First-principles data

cation-deficient wurtzite AlN with 2.08% of cation sites vacant to compensate Si on 6.25% of cation sites, zero pressure, one Al44Si3N48 SQS, single-domain state
functional: DFT (r2SCAN)
remark: the same calculation in r2SCAN+rVV10 missed its lab check
piezoelectric coefficient d33: 5.0 pm/V
piezoelectric coefficient d31: -2.0 pm/V
piezoelectric coefficient d15: -2.6 pm/V
d33,f of a substrate-clamped film along the c axis: 3.92 pm/V

a single Zn adatom on bare θ-TaN(0001), ending in Ta
functional: rev-vdW-DF2
shortest adatom–Ta bond length at the saddle point of the hop with the lowest activation energy: 2.64 Å
transition-state height above the clean surface's topmost atom, for the lowest-barrier hop: 2.15 Å
Bader charge in the transition state (TS) of the easiest hop: -0.12 e
adatom local spin magnetic moment, magnitude, by Hirshfeld analysis at the saddle of the minimum-barrier hop: 0.00 μB

reaction Ir(chd)* → Ir* + chd* on Ir(211), chd: 1,3-cyclohexadiene
functional: rev-vdW-DF2
remark: this method missed its lab check; the barrier may be far too high, as the path may not begin at the reactant's lowest pose; DFT didn't follow the whole path
intrinsic activation energy of the surface step, from the adsorbed reactant: 0.88 eV

(100) surface of cubic (fluorite, Fm-3m) CeO2, with water at a chemical potential of -1.5 eV from a free molecule's energy at 0 K, lowest termination found
functional: r2SCAN+rVV10
remark: not checked against measurements
water coverage: 6.8 H2O per nm²

ZnS (F-43m), slip by 1/2[1-10] on (111), in the shuffle set, with 2×10²⁰ free electrons per cm³
functional: LDA on r2SCAN geometries
remark: not checked against measurements
unstable stacking fault energy γ_usf with in-plane relaxation also allowed: 841 mJ/m²

gaseous Al(iBu)3, name: triisobutylaluminium (TIBA)
functional: ωB97M-V//ωB97X-D3(BJ)
C(2p) character of the hole left by vertical ionisation: 78 %
Al(3p) character of the hole left by vertical ionisation: 9 %
H(1s) character of the hole left by vertical ionisation: 7 %
C(2s) character of the hole left by vertical ionisation: 5 %
r_rms (ionized orbital, vertical ionization): 2.3 Å

the reaction NHNH* → 2 NH* on Ru(0001)
functional: r2SCAN+rVV10//rev-vdW-DF2
remark: not checked against measurements
ΔE of reaction with adsorbates at infinite separation: -2.42 eV

rocksalt MgO with 3 Mg replaced by Be in a supercell of 16 formula units, monodomain at 0 K and constant strain, one unstressed quasi-random configuration, SG P1, pseudocubic lattice parameters a ≤ b ≤ c
functional: DFT (PBEsol)
remark: the same calculation in r2SCAN+rVV10 missed its lab check; r2SCAN+rVV10 misses the rise in permittivity seen in real (Be,Mg)O films
average static permittivity ⟨ε_s⟩: 10.2
static dielectric constant ε_0 in the a direction: 10.2
static relative permittivity along the b axis: 10.8
static dielectric constant along c: 9.74